{"formula": "amorphous In-Ga-Zn oxide (In:Ga:Zn = 1:4:1)", "case": "O atom (bonded to 3 Ga; 2.84 Å from the defect) at an O vacancy (charge 0; the missing O was bonded to 1 In, 2 Ga and 1 Zn; nearest metals Ga at 1.5 Å, Zn at 1.7 Å, Ga at 2.3 Å, In at 2.3 Å and Ga at 3.5 Å)", "xc": "r²SCAN", "remark": "not checked against measurements; a learned potential made the glass; with the core hole its sign may differ", "initial-state O 1s binding-energy shift (relative to its element's mean in the defect-free film) [eV]": 0.38, "initial-state O 1s binding-energy shift (relative to the same atom without the defect) [eV]": 0.30}
{"formula": "amorphous InGaZnO4 of low density (5.53 g/cm³)", "case": "O atom (bonded to 1 In and 2 Ga; 2.86 Å from the defect) at an O vacancy with one H 3.2 Å away (charge -1; as H on metal; the missing O was bonded to 3 In and 1 Ga; the metals nearest to the vacant site are Zn at 1.4 Å, In at 1.8 Å, In at 2.3 Å, Ga at 3.0 Å and Ga at 3.5 Å)", "xc": "r²SCAN", "remark": "not checked against measurements; a learned potential made the glass; metals trap two of the electrons, and in HSE06 such forms are almost never as stable as charge +1; includes a lasting rearrangement of the glass; without the cell's charged background, about 0.2 eV higher per unit of positive charge; with the core hole its sign may differ", "initial-state O 1s binding-energy shift (relative to its element's mean in the defect-free film) [eV]": 0.87, "initial-state O 1s binding-energy shift (relative to the same atom without the defect) [eV]": 0.28}
{"formula": "amorphous In-Ga-Zn oxide (In:Ga:Zn = 1:3:6)", "case": "O atom (bonded to 2 Ga and 1 Zn; 3.02 Å from the defect) at an O vacancy holding one H (charge +1; as H on metal; the missing O was bonded to 4 Zn; nearest metals Zn at 2.0 Å, Zn at 2.0 Å, Zn at 2.9 Å, Zn at 2.9 Å and Zn at 3.3 Å)", "xc": "r²SCAN", "remark": "not checked against measurements; a learned potential made the glass; without the cell's charged background, about 0.2 eV higher per unit of positive charge; with the core hole its sign may differ", "initial-state O 1s binding-energy shift (relative to its element's mean in the defect-free film) [eV]": -0.13, "initial-state O 1s binding-energy shift (relative to the same atom without the defect) [eV]": -0.04}
{"formula": "non-crystalline Ga-Zn oxide of metal composition Ga:Zn = 1:5", "case": "O atom (bonded to 1 Ga and 3 Zn; 2.95 Å from the defect) at an O vacancy (charge 0; the missing O was bonded to 4 Zn; nearest metals Zn at 1.5 Å, Zn at 1.8 Å, Zn at 1.9 Å, Zn at 2.5 Å and Zn at 3.3 Å)", "xc": "r²SCAN", "remark": "not checked against measurements; a learned potential made the glass; with the core hole its sign may differ", "initial-state O 1s binding-energy shift (relative to its element's mean in the defect-free film) [eV]": 0.31, "initial-state O 1s binding-energy shift (relative to the same atom without the defect) [eV]": 0.17}
{"formula": "non-crystalline In-Ga oxide of metal composition In:Ga = 1:5", "case": "O atom (neighbours Ga at 1.87 Å (which has 4 O), Ga at 1.88 Å (5 O), Ga at 1.90 Å (3 O); 2.64 Å from the defect) at interstitial H (charge -1; as H on metal; nearest metals Ga at 1.5 Å, Ga at 3.0 Å, Ga at 3.0 Å, Ga at 3.2 Å and Ga at 3.3 Å)", "xc": "r²SCAN", "remark": "not checked against measurements; a learned potential made the glass; usually not the lowest form at this charge; without the cell's charged background, about 0.2 eV higher per unit of positive charge; with the core hole its sign may differ", "initial-state O 1s binding-energy shift (relative to its element's mean in the defect-free film) [eV]": 0.02, "initial-state O 1s binding-energy shift (relative to the same atom without the defect) [eV]": -0.61}
{"formula": "amorphous Ga-Zn oxide (Ga:Zn = 2:1)", "case": "O atom (bonded to 3 Ga; 3.90 Å from the defect) at an O vacancy (charge +2; the missing O was bonded to 2 Ga and 1 Zn; nearest metals Zn at 2.6 Å, Zn at 3.0 Å, Ga at 3.1 Å, Ga at 3.2 Å and Ga at 3.6 Å)", "xc": "r²SCAN", "remark": "not checked against measurements; a learned potential made the glass; without the cell's charged background, about 0.2 eV higher per unit of positive charge; with the core hole its sign may differ", "initial-state O 1s binding-energy shift (relative to its element's mean in the defect-free film) [eV]": 0.15, "initial-state O 1s binding-energy shift (relative to the same atom without the defect) [eV]": 0.18}
{"formula": "amorphous In-Ga-Zn oxide (In:Ga:Zn = 2:1:3)", "case": "O atom (bonded to 1 In and 2 Zn; 3.39 Å from the defect) at interstitial H (charge +1; as a hydroxyl; nearest metals Ga at 2.2 Å, Zn at 2.4 Å, Zn at 2.6 Å, Ga at 2.9 Å and In at 2.9 Å)", "xc": "r²SCAN", "remark": "not checked against measurements; a learned potential made the glass; without the cell's charged background, about 0.2 eV higher per unit of positive charge; with the core hole its sign may differ", "initial-state O 1s binding-energy shift (relative to its element's mean in the defect-free film) [eV]": -0.62, "initial-state O 1s binding-energy shift (relative to the same atom without the defect) [eV]": 0.05}
{"formula": "amorphous In-Ga oxide (In:Ga = 3:1)", "case": "O atom (bonded to 2 In and 1 Ga; 3.18 Å from the defect) at interstitial H (charge +1; as a hydroxyl; nearest metals In at 2.4 Å, In at 2.6 Å, Ga at 2.8 Å, In at 2.8 Å and In at 3.0 Å)", "xc": "r²SCAN", "remark": "not checked against measurements; a learned potential made the glass; includes a lasting rearrangement of the glass; without the cell's charged background, about 0.2 eV higher per unit of positive charge; with the core hole its sign may differ", "initial-state O 1s binding-energy shift (relative to its element's mean in the defect-free film) [eV]": 0.56, "initial-state O 1s binding-energy shift (relative to the same atom without the defect) [eV]": 0.16}
{"formula": "amorphous In-Zn oxide (In:Zn = 1:1)", "case": "O atom (bonded to 3 In and 1 Zn; 3.81 Å from the defect) at interstitial H (charge -1; as H on metal; nearest metals In at 1.8 Å, Zn at 2.6 Å, In at 3.1 Å, Zn at 3.1 Å and Zn at 3.1 Å)", "xc": "r²SCAN", "remark": "not checked against measurements; a learned potential made the glass; usually not the lowest form at this charge; without the cell's charged background, about 0.2 eV higher per unit of positive charge; with the core hole its sign may differ", "initial-state O 1s binding-energy shift (relative to its element's mean in the defect-free film) [eV]": 0.30, "initial-state O 1s binding-energy shift (relative to the same atom without the defect) [eV]": -0.04}
{"formula": "amorphous In-Ga-Zn oxide (In:Ga:Zn = 3:2:1)", "case": "O atom (bonded to 2 In and 2 Zn; 3.60 Å from the defect) at interstitial H (charge -1; as a hydroxyl; nearest metals Ga at 2.5 Å, In at 2.6 Å, Zn at 2.6 Å, Zn at 3.0 Å and In at 3.1 Å)", "xc": "r²SCAN", "remark": "not checked against measurements; a learned potential made the glass; it may ionize in a larger cell; metals trap two of the electrons, and in HSE06 such forms are almost never as stable as charge +1; includes a lasting rearrangement of the glass; without the cell's charged background, about 0.2 eV higher per unit of positive charge; with the core hole its sign may differ", "initial-state O 1s binding-energy shift (relative to its element's mean in the defect-free film) [eV]": 0.00, "initial-state O 1s binding-energy shift (relative to the same atom without the defect) [eV]": 0.00}
{"formula": "non-crystalline In-Ga oxide of metal composition In:Ga = 2:1", "case": "O atom (bonded to 2 In and 1 Ga; 2.91 Å from the defect) at interstitial H (charge -1; as H on metal; nearest metals In at 1.8 Å, In at 2.3 Å, Ga at 2.5 Å, In at 3.2 Å and Ga at 3.5 Å)", "xc": "r²SCAN", "remark": "not checked against measurements; a learned potential made the glass; usually not the lowest form at this charge; without the cell's charged background, about 0.2 eV higher per unit of positive charge; with the core hole its sign may differ", "initial-state O 1s binding-energy shift (relative to its element's mean in the defect-free film) [eV]": -0.28, "initial-state O 1s binding-energy shift (relative to the same atom without the defect) [eV]": -0.02}
{"formula": "amorphous In-Zn oxide (In:Zn = 1:2)", "case": "O atom (bonded to 1 In and 3 Zn; 2.64 Å from the defect) at interstitial H (charge -1; as H on metal; nearest metals In at 1.8 Å, Zn at 1.9 Å, Zn at 2.1 Å, In at 2.9 Å and In at 2.9 Å)", "xc": "r²SCAN", "remark": "not checked against measurements; a learned potential made the glass; usually not the lowest form at this charge; without the cell's charged background, about 0.2 eV higher per unit of positive charge; with the core hole its sign may differ", "initial-state O 1s binding-energy shift (relative to its element's mean in the defect-free film) [eV]": -0.29, "initial-state O 1s binding-energy shift (relative to the same atom without the defect) [eV]": -0.31}
{"formula": "amorphous In-Ga-Zn-O (In:Ga:Zn = 1:1:4)", "case": "O vacancy holding two H (charge 0)", "xc": "r²SCAN", "remark": "not checked against measurements; a learned potential made the glass; with the core hole its sign may differ; some sites include a lasting rearrangement of the glass", "initial-state O 1s binding-energy shift (averaged over the O within 4 Å of the defect, relative to the same atoms without it, mean over 6 sites) [eV]": 0.03, "initial-state O 1s binding-energy shift (averaged over the O within 4 Å of the defect, relative to the same atoms without it, lowest of 6 sites) [eV]": -0.06, "initial-state O 1s binding-energy shift (averaged over the O within 4 Å of the defect, relative to the same atoms without it, highest of 6 sites) [eV]": 0.11, "scatter (1σ) of the initial-state O 1s binding-energy shift (among 6 sites, each averaged over the O within 4 Å of the defect, relative to the same atoms without it) [eV]": 0.06}